crystal & symmetry & system & theory & remark & result \\
\hline
amorphous In-Ga oxide (In:Ga = 2:1) & - & O atom (bonded to 3 In and 1 Ga; 2.75 Å from the defect) at interstitial H (charge -1; as H on metal; nearest metals In at 2.0 Å, In at 2.0 Å, Ga at 3.0 Å, Ga at 3.2 Å and In at 3.5 Å) & LAK on r2SCAN geometries & such values missed their lab check; a learned potential made the glass; usually not the lowest form at this charge; includes a lasting rearrangement of the glass; the sign means little, as η is near 1 & electric quadrupole coupling constant C_Q of the O-17 nucleus -2.46 MHz \\
GeH₄ on clean monoclinic HfO₂(001) & - & molecular adsorption, coverage 0.95 nm⁻² & HSE06-D3//r2SCAN+rVV10 & not checked against measurements; the surface is metastable, as it has a lower form; at best metastable, as a reacted form is lower in r2SCAN+rVV10 & adsorbate binding energy Eb (more negative = stronger binding) -0.60 eV \\
Ru₂Si & Pnma, orthorhombic & freestanding 0.2-nm-thick (010)-oriented thin film, thickness of 1 atomic plane & r2SCAN & magnetic here, unlike the bulk, perhaps spuriously & electronic density of states at the Fermi energy, N(EF) 0.653 states/(eV atom) \\
rearranged form of fluorinated wurtzite ZnO(10-10), with F & - & recoil ejection of F from the surface, 7.238 eV primary knock-on atom F, 1.93 Å deeper than the outermost atom, 3 F–Zn bonds to the slab, directed along the normal toward vacuum, 1.34 nm² cell, 0 K, one simulation & r2SCAN molecular dynamics & - & maximum restoring force F_max on F 2.74 eV/Å; outward z-displacement of F at max. force 1.34 angstrom; ejection angle from the surface normal as the F clears the surface 14 degrees; E_kin,∥(F) on clearing the surface 0.05 eV; total kinetic energy of the slab atoms at the moment the F comes clear 0.24 eV; Δr_max of the slab atoms as the ejected F comes clear 0.34 angstrom \\
Ru at the coincidence interface of Ir(111) with N-terminated wurtzite AlN(000-1) & - & one solute atom per 0.77 nm², matched at 4:3 surface cells, rotated by 30°, AlN strained by 1% and 1% & RPBE & the same calculation in r2SCAN missed its lab check; an idealized interface, with no sites tried inside the AlN; the fracture surfaces are metastable; includes a transfer of charge that parted faces wouldn't have & Rice-Wang strengthening energy per solute atom (positive = strengthening, negative = embrittling), solute remaining on the AlN surface 0.51 eV \\
OH-functionalized amorphous InGaZnO₄ (6.9 groups/nm²) & - & reaction OH* + aniline → NHPh* + H2O (surface group's replacement), simulation cell of area 1.16 nm² & transition-state theory on rev-vdW-DF2//r2SCAN+rVV10 & not checked against measurements; a higher saddle may lie on the way; one patch of a glass that a learned potential made; the barrier may be largely the molecule's release from another site; the products lie above the transition state & log10(r/s⁻¹) per free site from the gas at 1 Torr and 200 °C 4.2; log10(r/s⁻¹) per free site from the gas at 1 Torr and 300 °C 3.5; log10(r/s⁻¹) per free site from the gas at 1 Torr and 400 °C 3.0; decadic logarithm of the unimolecular rate constant (s⁻¹) for reaction of the adsorbed complex at 100 °C 5.6; decadic logarithm of the unimolecular rate constant (s⁻¹) for reaction of the adsorbed complex at 200 °C 7.2; decadic logarithm of the unimolecular rate constant (s⁻¹) for reaction of the adsorbed complex at 300 °C 8.2 \\
BN & F-43m, cubic & defect pair of Mg on the B site and Mg on the B site, charge 0, spin 1, about C2v symmetry, nucleus: N with 3 B at 1.50 to 1.51 Å and 1 Mg at 1.81 Å, 3.05 Å from the atom with the most spin, mean of 4 alike & r2SCAN on HSE06 geometries & probably depends on the cell's size; in a test radical the isotropic part was over 25% off the all-electron value & isotropic ¹⁴N hfcc 2.07 MHz; axial part b of the ¹⁴N hyperfine interaction (A∥ = a_iso + 2b) 1.93 MHz \\
monoclinic ZrO2 & P21/c & Cl on O's site next to Y on Zr's site, in its lowest form at each charge & r2SCAN & not checked against measurements & relaxation volume of the defect with charge 0 7.8 Å³; formation energy sensitivity to equibiaxial tensile strain in the (001) plane for the defect with charge 0, ∂E_form/∂ε -340 meV/%; ∂E_form/∂ε for [100] uniaxial loading with free lateral relaxation, tensile strain positive, charge 0 -33 meV/% \\
low-cristobalite SiO₂(101) with 4.9 single silanol groups per square nanometre & - & reaction O-W(NtBu)2(NMe2)* + OH → O-W(NtBu)2(OH)* + NMe2 (ligand's substitution by a radical; following O-H* + W(NtBu)2(NMe2)2 → O-W(NtBu)2(NMe2)* + HNMe2; the grafted W is bonded to one O of the surface), surface supercell of 1.63 nm² & transition-state theory on ωB97M-V//r2SCAN+rVV10 & not checked against measurements; depends on whether the radical takes a hydrogen bond; the products lie above the transition state; the surface has already gained unpaired spins & log k (base 10, s⁻¹) referenced to the adsorbed state, T = 100 °C 8.0; log k (base 10, s⁻¹) referenced to the adsorbed state, T = 200 °C 9.2; log k (base 10, s⁻¹) referenced to the adsorbed state, T = 300 °C 10.0; log k (base 10, s⁻¹) referenced to the adsorbed state, T = 400 °C 10.5 \\
O vacancy in the vicinity of the a-SiO₂/a-La₂O₃ interface & - & site with 1 La and 2 Si neighbors in amorphous SiO₂, 1.5 Å away from interface 2 & TASK & one site in one model; includes a wider rearrangement of the stack; not converged with the cell's size; the same calculation in HSE06 missed its lab check & U_eff = E(q+1) + E(q−1) − 2E(q) at q = +1 0.35 eV \\
zinc blende GaAs & F-43m, cubic & defect pair of O on the As site and Te on the As site, charge +1, spin 1/2, about C1 symmetry, nucleus: As with 4 Ga at 2.44 to 2.46 Å, 2.46 Å from the atom with the most spin & DD-PBE0 on HSE06 geometries & this charge is never the stable one & CQ(⁷⁵As) 20.6 MHz; atomic spin population (Voronoi partitioning) 0.048 electrons \\
amorphous multicomponent oxide with In, Ga and Zn cations in a mole ratio of 2:3:1 & - & O atom (bonded to 2 In, 1 Ga and 1 Zn; 3.14 Å from the defect) at interstitial H (charge +1; as a hydroxyl; nearest metals Ga at 2.3 Å, Ga at 2.5 Å, Ga at 2.5 Å, Ga at 2.9 Å and Zn at 3.0 Å) & r2SCAN & such values missed their lab check; a learned potential made the glass; includes a lasting rearrangement of the glass & electric quadrupole coupling constant C_Q of the O-17 nucleus -3.15 MHz; EFG tensor asymmetry 0.89 \\
amorphous Si3N4 with 4.3 F and 4.3 NH per nm² & - & surface N atom (bonded to H and 2 Si, and to B of the adsorbate; 0.8 Å below the adsorbate-free surface's top heavy atom) beside intact adsorbed BCl3, coverage 0.86 per nm² & r2SCAN+rVV10 & one small patch, and a learned potential made the glass; the surface is metastable, as it has a lower form & N–H bond length 1.02 angstrom; shortest N–Si bond length 1.83 angstrom; d_max(N–Si) 1.84 angstrom; N(surface)-B(adsorbate) bond distance 1.58 angstrom \\
4H-SiC & - & defect pair of a C antisite on the Si site and F on the C site, 4H, q = -3, Si site (4 × C at 1.89–1.90 Å) & r2SCAN & - & Bader charge of one Si atom 3.2 Å from the defect center 2.74 e; 2-atom average of the C net atomic charge (Bader) at 3.2 Å from the defect center -2.74 e; Bader charge of one C atom 3.3 Å from the defect center -2.73 e; Bader charge of one Si atom 3.5 Å from the defect center 2.74 e; 2-atom average of the Si net atomic charge (Bader) at 3.6 Å from the defect center 2.75 e; Bader charge of one Si atom 3.7 Å from the defect center 2.75 e \\
a shorted capacitor of polar (Pca21) Hf0.5Zr0.5O2 (001) between Mo(111) electrodes & - & 8 cation planes thick, ordered alloy, bcc Mo strained to fit the film, abrupt single-domain model, polarization counted from cubic fluorite & LDA on r2SCAN+rVV10 geometries & the same calculation in HSE06 missed its lab check; the electrode is strained by up to 6.3%; an electrode reconstructed & n-type SBH (polarization away from the interface) 1.02 eV; electron injection barrier at the electrode to which the polarization points 2.05 eV; hole barrier height for polarization directed toward the interface 1.96 eV \\
bixbyite In₂O₃ & Ia-3, cubic & defect pair of N on the O site and an In-site vacancy, 6-fold O-coordinated In site, mean distance 2.19 Å, total magnetic moment 1 μB for q = +3 and 0 μB for q = +2 & DD-r2SCAN & it has rearranged away from the named sites; one charge is never the lowest (negative U); the same atoms are lower as another defect; the host itself traps this carrier about as well & (2+/3+) level relative to the valence band maximum 0.84 eV; (2+/3+) level's depth below the conduction band minimum 2.68 eV \\